DFT results

| formula | space group | case | functional | density of states within about 0.4 eV of the Fermi level [states/eV per atom] |
|---|---|---|---|---|
| AgTaS3 | Cmcm, orthorhombic | Nb_Ta center, 1 in 6 | GGA-PBEsol | 0.081 |
| Si4GeC3 | P-43m | P substituting for Si, 6.25% P | GGA-PBE | 0.055 |